## amorphous SnO2, reaction Sn-O + H2O → Sn-OH + H-O of one molecule with one Sn-O bond, at one 2.22 Å bond picked as typical, with the attacked Sn bonded to 7 O, and the leaving O to 3 Sn at angles of 113° and 139° to the bond, with the molecule beside it, before it reacts
r2SCAN+rVV10 results
remark: a learned potential made the glass; other bonds change too
Bader charge of the attacked Sn: 2.59 e
Bader charge of the leaving O: -1.29 e
Bader charge of the molecule's O: -1.36 e
Bader charge of the transferred H: 0.67 e